With r²SCAN, we obtain for rhombohedral KScSe$_2$ (space group R$\bar{3}$m, rhombohedral) (remark: without LO-TO splitting) a top zone-centre optical mode of 279 cm⁻¹. With PET-OMat-S (machine-learned potential), we obtain for In4N3Sb (space group P3m1) (remark: without LO-TO splitting) a top zone-centre optical mode of 555 cm⁻¹.